DFT results

optPBE-vdW gives ZrRuFePb (F$\bar{4}$3m, No. 216) a cell volume per atom of 17.0 Å³/atom.
rSCAN gives Rb4BeAsP (R3m) a computed smallest direct gap of 1.261 eV.
r²SCAN+D3(BJ) gives rock-salt ZnS (Fm-3m) (-0.8% biaxial strain in the (001) plane) (remark: doubtful: the gap is so narrow that the bands may be crossed or inverted) a computed E$_{g}$ of 0.03 eV. As measured, unstrained ZnS (β, F-43m) has a band gap of 3.6 eV (0 K).
DFT-PBEsol predicts that Hf2GaC (R3m) (at 2 GPa) has a mean Fermi velocity ⟨v$_{F}$⟩ of 5.837 10⁵ m/s.
rev-vdW-DF2 predicts that AuS (C2/m, No. 12) has a computed smallest direct gap of 1.056 eV.
DFT-r2SCAN gives Hf$_{4}$MoN$_{4}$ (I4/m, No. 87) (at the lattice parameters of Hf$_{4}$ZrN$_{4}$) a density of states within about 0.2 eV of the Fermi energy of 0.260 states/eV per atom, a polycrystalline shear modulus in the Voigt-Reuss-Hill approximation of 126.4 GPa, a VRH Young's modulus of 312.9 GPa, a c$_{11}$ of 323.6 GPa, a c$_{12}$ of 132.0 GPa and a c$_{13}$ of 95.51 GPa.
DFT-HSE06 gives CsTaN$_{2}$O$_{8}$ (C2/m, No. 12) a strong-absorption onset (α = 10 μm⁻¹) of 4.923 eV, a reflectance (589 nm) of 8.291 %, a RI at 589 nm of 1.809, an optical constant k at λ = 589 nm of 0.000, a RI at 193 nm of 1.551 and an optical constant k at λ = 193 nm of 0.763.
MACE-MPA-0 (machine-learned potential) predicts that TaC (P-62m) (-1% biaxial strain in the (10-10) plane) has a strain energy of 2.509 meV/atom and an average in-plane normal stress (+ tensile, − compressive) of -3.263 GPa.
DFT-PBEsol predicts that MnRh$_{2}$In (P4/mmm, No. 123) ((001) plane strained biaxially by -2%) has a density of states within about 0.2 eV of the Fermi energy of 0.612 states/eV per atom, a mean Fermi velocity ⟨v$_{F}$⟩ of 2.697 10⁵ m/s, a spin polarization P close to the Fermi level of 70.49 %, a highest spin moment of any atom of 3.490 μ_B, a strain energy of 8.507 meV/atom and an average in-plane normal stress (+ tensile, − compressive) of -4.197 GPa.
rigid-ion Morse (force field) predicts that Li$_{2}$SnO$_{3}$ (Cmc2$_{1}$, No. 36) (remark: doubtful: it relaxed to a cell whose proportions differ from the given one's by over 8%) has a min. optical phonon freq. at Γ (imag. as negative) of 46.50 cm⁻¹.
MACE-MPA-0 (machine-learned potential) predicts that Ag$_{2}$HgSiSSe$_{3}$ (Cm, No. 8) (remark: without LO-TO splitting) has a highest Γ-point phonon frequency of 464 cm⁻¹.
DFT (LDA) gives AgPt4Zn3 (I4/mmm) a computed E$_{g}$ of 0.00 eV.